Calculated properties

formula; case; method; remark; result
NiSb in contact with Ga₂AsP(001); -; r2SCAN with HSE06 band edges; "this method failed a lab check: a barrier's change between two contacts on one III–V crystal; this method failed a lab check: a barrier's change between two nitrides or other such compounds on Si or Ge"; "n-type Schottky barrier 1.18 eV; p-type Schottky barrier 0.63 eV"
LaH₂ in contact with 4H-SiC(0001̄); -; r2SCAN with HSE06 band edges; this method failed its lab check; "n-type Schottky barrier 1.94 eV; p-type Schottky barrier 1.19 eV"
KTa0.25Nb0.75O3/LaAl0.25Sc0.75O3 on SrTiO3(001); -; a dielectric-dependent hybrid+SOC; this method failed a lab check: barrier for electrons; conduction band offset ΔEc (positive if lower in the first layer) 3.292 eV
YB₂ in contact with c-BN(001); -; r2SCAN with HSE06 band edges; this method failed its lab check; "n-type Schottky barrier 3.07 eV; p-type Schottky barrier 2.72 eV"
Pm-3m SrHg(110) on Pm-3m LiTl(110); -; r2SCAN+rVV10; -; "ideal work of separation 1.17 J/m2; closest atomic contact across the interface 2.96 Å; work function of the film minus that of the substrate -0.60 eV"
cubic Y₂O₃(110)/cubic PbS(110) stack; -; r2SCAN+rVV10 with HSE06 band edges; -; valence band offset ΔEv (positive if lower in the substrate) -2.32 eV
B1 NdTe(100) on top of cubic LaPt₂(100); -; r2SCAN+rVV10; -; "ideal work of separation 1.49 J/m2; closest atomic contact across the interface 2.70 Å; work function of the film minus that of the substrate -0.53 eV"
TiRu in contact with F-terminated diamond(110); -; r²SCAN; -; energy per unit interface area -4.94 J/m2
Fm-3m HfN(100) on P21/c TaON(11-1); -; r2SCAN+rVV10; this method failed a lab check: work of separation; ideal work of separation 2.09 J/m2
substitutional Pt on the Ti site at the TiSi(010)/Si(110) interface; 0.8×10¹⁴ atoms/cm²; r²SCAN; "another sort of site lies lower; a nearly equal site gives another shift; an idealized interface; this method failed its lab check"; n-SBH shift relative to the undoped interface -0.01 eV
Pmc21 AlGaN2(100) [wurtzite (11-20)] on Pnna BiNbO4(010); -; r2SCAN+rVV10; -; "ideal work of separation 1.66 J/m2; closest atomic contact across the interface 1.88 Å; dipole-induced potential shift at the interface 2.20 eV"
Y₀.₇La₀.₃O₀.₉₁N₀.₃₉ on a GaN substrate; -; r²SCAN; a learned potential made the glass; "ρ (insulator) 5.126 g cm⁻³; high-frequency dielectric constant of the insulator 4.713"
tetragonal ZnSnP₂(110)/tetragonal InGaP₂(112) [zincblende (110)] stack, coincidence cell 3; -; HSE; not checked against measurements; "valence band offset ΔEv (positive if lower in the substrate) 0.05 eV; conduction band offset ΔEc (positive if lower in the substrate) -0.03 eV"
Te_(Ge,Si) at the PtSi(110)/Si₀.₅Ge₀.₅(111) interface; 1.25×10¹⁴ atoms/cm²; HSE; "a nearly equal site gives another shift; the reference site may not be converged; a lone dopant may differ; an idealized interface; the same calculation in r2SCAN failed its lab check"; "E_seg (relative to bulk Si₀.₅Ge₀.₅) -2.03 eV; E_seg (relative to bulk PtSi) -2.61 eV; energy of partitioning from Si₀.₅Ge₀.₅ into PtSi 0.58 eV"
junction between KNbO₃ and LaGaₓLu₁₋ₓO₃ (x = 0.5) grown on KTaO₃(001); -; a dielectric-dependent hybrid+SOC; this method failed a lab check: barrier for electrons; conduction band offset ΔEc (positive if lower in the first layer) 3.904 eV
interface between Ru(0001) and scheelite-structured SrMoO₄(112); -; r2SCAN+rVV10; this method failed a lab check: a work of adhesion's change between two substrates; "ideal work of separation 1.01 J/m2; metal–substrate work of adhesion Wa (not exceeding 2σ_metal) 1.01 J/m2; contact angle 134 deg"
cubic Cu₃Au(100) on top of orthorhombic Sb₂S₃(100); -; r2SCAN+rVV10; this method failed a lab check: work of separation; ideal work of separation 1.17 J/m2
rhombohedral RbDyO₂(101̄1) on top of tetragonal Si₃Ge(210) [diamond structure (310)]; -; r2SCAN+rVV10; -; "ideal work of separation 1.32 J/m2; closest atomic contact across the interface 1.68 Å; dipole-induced potential shift at the interface -4.30 eV"
Pd in contact with Ge(111); -; r²SCAN; -; energy per unit interface area -3.21 J/m2
largely disordered CdHf on amorphous HfSiO4 with 7 O/nm² between them; -; r²SCAN; "a learned potential made the glass; this method failed its lab check"; effective work function (EWF) 3.879 eV
CdW/ZrO₂ gate stack; -; r²SCAN; "a learned potential made the glass; this method failed a lab check: effective work function on HfO₂"; effective work function (EWF) 3.958 eV
tetragonal CuGaSe₂(103)/tetragonal AgGaS₂(103) stack, coincidence cell 2; -; r2SCAN+rVV10 with HSE06 band edges; not checked against measurements; "valence band offset ΔEv (positive if lower in the substrate) 0.78 eV; conduction band offset ΔEc (positive if lower in the substrate) -0.13 eV"
fcc Co(110) on top of orthorhombic SrN₆(011); -; r2SCAN+rVV10; -; "closest atomic contact across the interface 1.83 Å; dipole-induced potential shift at the interface -0.21 eV"
Ni₃Re/Al₂O₃ gate stack; -; r²SCAN; a learned potential made the glass; "vacuum work function of the separated metal slab 4.435 eV; work of separation W_sep without relaxation 1.530 J/m2"
P63/mmc Ti(0001) on Pn-3m Cu2O(111); -; r2SCAN+rVV10 with HSE06 band edges; this method failed a lab check: a barrier's change between two metals on one substrate; "n-type Schottky barrier 0.66 eV; p-type Schottky barrier 1.29 eV"
Tb₂O₃ on a monolayer WS₂ substrate; -; dielectric-dependent PBE0; "a learned potential made the glass; this method failed its lab check; 4f levels left out"; calculated dielectric film band gap (Eg) 5.158 eV
B₂Ba₂O₅ on a 4H-SiC substrate; -; dielectric-dependent PBE0; a learned potential made the glass; calculated dielectric film band gap (Eg) 5.953 eV
YRh on Ge(111); -; r2SCAN with HSE06 band edges; this method failed its lab check; "n-type Schottky barrier 0.39 eV; p-type Schottky barrier 0.27 eV"
junction between SrHfO₃ and BaₓPb₁₋ₓSnO₃ (x = 0.5) grown on La₀.₅Bi₀.₅Al₀.₂₅In₀.₇₅O₃(001); -; a dielectric-dependent hybrid+SOC; this method failed a lab check: barrier for electrons; conduction band offset ΔEc (positive if lower in the first layer) -2.735 eV
monoclinic InGa₃N₄(010) [wurtzite (11-20)]/tetragonal Ba₂HfS₄(001) stack; -; r2SCAN+rVV10 with HSE06 band edges; -; "valence band offset ΔEv (positive if lower in the substrate) -0.06 eV; conduction band offset ΔEc (positive if lower in the substrate) 0.50 eV"
WC on AlGaN2(0001); -; r²SCAN; -; energy per unit interface area 3.02 J/m2
F-43m AlAs(110) on I-4 ZnAl2Te4(100); -; r2SCAN+rVV10 with HSE06 band edges; -; "valence band offset ΔEv (positive if lower in the substrate) -0.07 eV; conduction band offset ΔEc (positive if lower in the substrate) -0.28 eV"